r²SCAN run on α-MoB2 (P6/mmm), +2.25% shear strain between [0001] and [11-20] (remark: doubtful: differences from other cells or methods may come from unequal k-meshes, smearings or other settings; without LO-TO splitting) finished: maximum zone-center phonon frequency (no LO-TO splitting) = 852 cm-1
GGA-PBEsol run on C15 LaAl2, at 1.5 GPa finished: electronic density of states near the Fermi level (within about 0.2 eV) = 0.616 states/eV per atom